First-principles data

LAK on r²SCAN geometries gives an O atom (bonded to 2 In, 1 Ga and 1 Zn; 2.79 Å from the defect) at an O vacancy holding one H (charge +1; as H on metal; the missing O was bonded to 2 Ga and 1 Zn; nearest metals Ga at 1.8 Å, Zn at 2.0 Å, Ga at 2.8 Å, Zn at 3.2 Å and In at 3.3 Å) in InGaZnO4 (amorphous) (remark: such values missed their lab check; a learned potential made the glass) a ¹⁷O quadrupolar coupling constant C_Q of 2.28 MHz.
r²SCAN+rVV10//rev-vdW-DF2 gives Rh(211) with adsorbed CCHCHC (remark: the same calculation in rev-vdW-DF2 missed its lab check; the slab's lower magnetic state isn't used) a ΔE_form (ref. CH4(g) and H2(g)) of 4.01 eV.
LDA on r²SCAN geometries predicts that slip by 1/3[20-2-1] on (01-12) in Ga2O3 (gallium oxide) (R-3c, rhombohedral) (interlayer distance across the slip plane: 1.43 Å) (remark: not checked against measurements) has an unstable stacking-fault energy, relaxed only along the normal of 3556 mJ/m².
scalar-relativistic PBE0 gives an isolated pair of neutral Rb and Sb atoms (lowest electronic state found, relative to the separate atoms) (remark: not checked against measurements) an interaction energy at a separation of 1.3 Å of 75.17 eV, an interaction energy at a separation of 1.4 Å of 52.20 eV, an interaction energy at a separation of 1.5 Å of 36.25 eV, an interaction energy at a separation of 1.6 Å of 25.19 eV, an interaction energy at a separation of 1.8 Å of 12.22 eV and an interaction energy at a separation of 2 Å of 5.985 eV.
optB88-vdW//rev-vdW-DF2 predicts that the elementary step HCN* + * → CH* + N* on Al3Ta(110) with Al termination (remark: the same calculation in rev-vdW-DF2 missed its lab check) has an intrinsic activation energy of the surface step, from the adsorbed reactant of 0.56 eV and a TS energy vs. gas-phase reactant of -0.75 eV.
ωB97X-D3(BJ) predicts that gaseous Hf(O)H2⁻ (doublet, anion of: dihydridooxohafnium) has a harmonic frequency 1 of 6 (lowest to highest) of 399 cm-1, a harmonic frequency 2 of 6 (lowest to highest) of 476 cm-1, a harmonic frequency 3 of 6 (lowest to highest) of 552 cm-1, a harmonic frequency 4 of 6 (lowest to highest) of 892 cm-1, a harmonic frequency 5 of 6 (lowest to highest) of 1331 cm-1 and a harmonic frequency 6 of 6 (lowest to highest) of 1494 cm-1.
optB86b-vdW on r²SCAN geometries predicts that titanium tantalum nitride (TiTaN2) (I41/amd, tetragonal) (alloy with an ordered atomic arrangement) has a formation enthalpy of -1.53 eV per atom.
DD-RSH-CAM gives O-site B (B(O)) in bixbyite yttrium oxide a nearest-neighbour distance d_NN of B (neighbour: Y), charge -2 of 2.30 Å, a Δr(B) from the lattice site, q = -2 of 0.34 Å, a nearest-neighbour distance d_NN of B (neighbour: Y), charge -3 of 2.29 Å and a Δr(B) from the lattice site, q = -3 of 0.43 Å.
r²SCAN+rVV10 predicts that a Mo self-adatom on Mo(110) with 25 at.% Ag in the outermost layer (remark: this method missed its lab check on metal adatoms; the added element's arrangement is assumed) has an E_ads (vs. isolated atom, negative = bound) of -4.845 eV.
HISS gives non-crystalline In-Ge oxide with In and Ge in a 5:1 molar ratio (remark: a learned potential made the glass; not checked against measurements; larger cells give narrower gaps) a computed E_g (incl. band tails) of 3.15 eV.
LAK predicts that B1 tantalum carbide (remark: not checked against measurements) has a ρ₀λ figure of merit in the constant-mean-free-path approximation of 6.97 ×10⁻¹⁶ Ω m².
binary-encounter-Bethe (BEB) theory on Hartree-Fock orbitals with an ωB97M-V threshold gives gaseous AsH2Et (name: ethylarsine) (remark: not checked against measurements) a rate coefficient for ionization by electron impact (Maxwell–Boltzmann distribution, k_BT_e = 2 eV) of 3.2e-16 m³/s, a rate coefficient for ionization by electron impact (Maxwell–Boltzmann distribution, k_BT_e = 3 eV) of 2.5e-15 m³/s, a rate coefficient for ionization by electron impact (Maxwell–Boltzmann distribution, k_BT_e = 5 eV) of 1.5e-14 m³/s and a rate coefficient for ionization by electron impact (Maxwell–Boltzmann distribution, k_BT_e = 10 eV) of 7.6e-14 m³/s.